Calculations on the polar Pca2₁ phase of HfO2 with 6.25 cat.% Sc and 3.12 cat.% W (0 GPa, Hf29Sc2WO64 quasirandom supercell, single configuration, single domain, 1-axis on the long axis, 3-axis on the polarization vector as defined from cubic fluorite) with r2SCAN (remark: not checked against measurements) yield an elastic stiffness coefficient c44 (Voigt notation) of 94 GPa, an elastic stiffness coefficient c55 (Voigt notation) of 88 GPa and an elastic stiffness coefficient c66 (Voigt notation) of 131 GPa. Calculations on the polar Pca2₁ phase of Hf0.5Zr0.5O2 with 6.25 cat.% Ge and 6.25 cat.% Ti (0 GPa, Hf14Zr14Ge2Ti2O64 quasirandom supercell, single configuration, single domain, 1-axis on the long axis, 3-axis on the polarization vector as defined from cubic fluorite) with HSE06 (remark: not checked against measurements; the polar phase is strongly distorted) yield an elastic stiffness coefficient c44 (Voigt notation) of 75 GPa, an elastic stiffness coefficient c55 (Voigt notation) of 21 GPa and an elastic stiffness coefficient c66 (Voigt notation) of 79 GPa. Calculations on Y,Ge-codoped polar orthorhombic (Pca2_1) Hf0.5Zr0.5O2 with Y on 6.25% and Ge on 3.12% of the cation sites and compensating vacancies on 1.56% of the O sites (0 GPa, Zr15Hf14Y2GeO63 quasirandom supercell, single configuration, single domain, 1-axis on the long axis, 3-axis on the polarization vector as defined from cubic fluorite) with r2SCAN+rVV10 (remark: not checked against measurements) yield an elastic stiffness coefficient c44 (Voigt notation) of 74 GPa, an elastic stiffness coefficient c55 (Voigt notation) of 70 GPa and an elastic stiffness coefficient c66 (Voigt notation) of 111 GPa. With PBEsol, we obtain for Pca21-phase HfO2 with Zr on 25% of cation sites, the Zr dopants taking adjacent cation planes normal to the polar phase's c axis in succession (0 GPa, relaxed Hf24Zr8O64 supercell, single domain, 1-axis on the long axis, 3-axis on the polarization vector as defined from cubic fluorite) (remark: not checked against measurements) an elastic stiffness coefficient c44 (Voigt notation) of 89 GPa, an elastic stiffness coefficient c55 (Voigt notation) of 91 GPa and an elastic stiffness coefficient c66 (Voigt notation) of 131 GPa. With r2SCAN+rVV10, we obtain for polar orthorhombic (Pca21) HfO2 with Al on 6.25% of the cation sites and compensating vacancies on 1.56% of the O sites ((001) film at +2% biaxial strain, one quasi-random Hf30Al2O63 cell, single domain, axis 1 the long one and 3 along the polarization as counted from fluorite) (remark: not checked against measurements) an elastic stiffness coefficient c44 (Voigt notation) of 79 GPa, an elastic stiffness coefficient c55 (Voigt notation) of 40 GPa and an elastic stiffness coefficient c66 (Voigt notation) of 86 GPa. With r2SCAN, we obtain for polar orthorhombic ZrO2 (space group 29) with cation-site Er at 6.25% and compensating O vacancies on 1.56% of the O sublattice ((001) film, 0% biaxial strain, Zr30Er2O63 SQS cell, single domain, axis 1 = long axis, axis 3 ∥ P (fluorite reference)) (remark: not checked against measurements) an elastic stiffness coefficient c44 (Voigt notation) of 80 GPa, an elastic stiffness coefficient c55 (Voigt notation) of 72 GPa and an elastic stiffness coefficient c66 (Voigt notation) of 107 GPa. With r2SCAN+rVV10, we obtain for the polar Pca2₁ phase of ZrO2 with 9.38 cat.% Sc and 9.38 cat.% V (0 GPa, Zr26Sc3V3O64 quasirandom supercell, single configuration, single domain, 1-axis on the long axis, 3-axis on the polarization vector as defined from cubic fluorite) (remark: not checked against measurements) an elastic stiffness coefficient c44 (Voigt notation) of 69 GPa, an elastic stiffness coefficient c55 (Voigt notation) of 44 GPa and an elastic stiffness coefficient c66 (Voigt notation) of 45 GPa. With r2SCAN+rVV10, we obtain for polar orthorhombic Hf0.5Zr0.5O2 (space group 29) with cation-site B at 6.25% and compensating O vacancies on 1.56% of the O sublattice (0 GPa, Hf15Zr15B2O63 quasirandom supercell, single configuration, single domain, 1-axis on the long axis, 3-axis on the polarization vector as defined from cubic fluorite) (remark: not checked against measurements) an elastic stiffness coefficient c44 (Voigt notation) of 76 GPa, an elastic stiffness coefficient c55 (Voigt notation) of 60 GPa and an elastic stiffness coefficient c66 (Voigt notation) of 100 GPa. With r2SCAN+rVV10, we obtain for polar orthorhombic Hf0.5Zr0.5O2 (space group 29) with cation-site Mg at 3.12% and compensating O vacancies on 1.56% of the O sublattice ((111) film, -2% biaxial strain, Zr16Hf15MgO63 SQS cell, single domain, axis 1 = long axis, axis 3 ∥ P (fluorite reference)) (remark: not checked against measurements) an elastic stiffness coefficient c44 (Voigt notation) of 89 GPa, an elastic stiffness coefficient c55 (Voigt notation) of 93 GPa and an elastic stiffness coefficient c66 (Voigt notation) of 129 GPa. With r2SCAN+rVV10, we obtain for polar orthorhombic (Pca21) HfO2 with Ce on 6.25% of the cation sites ((111) film at -1% biaxial strain, one quasi-random Hf30Ce2O64 cell, single domain, axis 1 the long one and 3 along the polarization as counted from fluorite) (remark: not checked against measurements) an elastic stiffness coefficient c44 (Voigt notation) of 97 GPa, an elastic stiffness coefficient c55 (Voigt notation) of 98 GPa and an elastic stiffness coefficient c66 (Voigt notation) of 138 GPa. With HSE06, we obtain for polar orthorhombic ZrO2 (space group 29) with cation-site Sr at 3.12% and compensating O vacancies on 1.56% of the O sublattice (0 GPa, Zr31SrO63 quasirandom supercell, single configuration, single domain, 1-axis on the long axis, 3-axis on the polarization vector as defined from cubic fluorite) (remark: not checked against measurements) an elastic stiffness coefficient c44 (Voigt notation) of 85 GPa, an elastic stiffness coefficient c55 (Voigt notation) of 74 GPa and an elastic stiffness coefficient c66 (Voigt notation) of 109 GPa. Calculations on polar orthorhombic ZrO2 (space group 29) with cation-site Be at 3.12% and compensating O vacancies on 1.56% of the O sublattice (0 GPa, Zr31BeO63 quasirandom supercell, single configuration, single domain, 1-axis on the long axis, 3-axis on the polarization vector as defined from cubic fluorite) with PBEsol (remark: not checked against measurements) yield an elastic stiffness coefficient c44 (Voigt notation) of 71 GPa, an elastic stiffness coefficient c55 (Voigt notation) of 56 GPa and an elastic stiffness coefficient c66 (Voigt notation) of 107 GPa. Calculations on polar orthorhombic (Pca21) ZrO2 with La on 12.5% of the cation sites and compensating vacancies on 3.12% of the O sites ((111) film at 0% biaxial strain, one quasi-random Zr28La4O62 cell, single domain, axis 1 the long one and 3 along the polarization as counted from fluorite) with PBEsol (remark: not checked against measurements; the polar phase is strongly distorted) yield an elastic stiffness coefficient c44 (Voigt notation) of 62 GPa, an elastic stiffness coefficient c55 (Voigt notation) of 55 GPa and an elastic stiffness coefficient c66 (Voigt notation) of 73 GPa. Calculations on polar orthorhombic HfO2 (space group 29) with cation-site Bi at 6.25% and compensating O vacancies on 1.56% of the O sublattice (0 GPa, Hf30Bi2O63 quasirandom supercell, single configuration, single domain, 1-axis on the long axis, 3-axis on the polarization vector as defined from cubic fluorite) with LDA (remark: not checked against measurements) yield an elastic stiffness coefficient c44 (Voigt notation) of 90 GPa, an elastic stiffness coefficient c55 (Voigt notation) of 90 GPa and an elastic stiffness coefficient c66 (Voigt notation) of 126 GPa. With PBEsol, we obtain for O-deficient orthorhombic Pca2_1 Hf0.5Zr0.5O2 with uncompensated vacancies on 1.56% of the O sites ((111) film, -2% biaxial strain, Hf16Zr16O63 SQS cell, single domain, axis 1 = long axis, axis 3 ∥ P (fluorite reference)) (remark: not checked against measurements) an elastic stiffness coefficient c44 (Voigt notation) of 88 GPa, an elastic stiffness coefficient c55 (Voigt notation) of 97 GPa and an elastic stiffness coefficient c66 (Voigt notation) of 135 GPa. Calculations on polar orthorhombic (Pca21) ZrO2 with Ce on 12.5% of the cation sites ((111) film, +2% biaxial strain, Zr28Ce4O64 SQS cell, single domain, axis 1 = long axis, axis 3 ∥ P (fluorite reference)) with r2SCAN (remark: not checked against measurements) yield an elastic stiffness coefficient c44 (Voigt notation) of 72 GPa, an elastic stiffness coefficient c55 (Voigt notation) of 48 GPa and an elastic stiffness coefficient c66 (Voigt notation) of 83 GPa.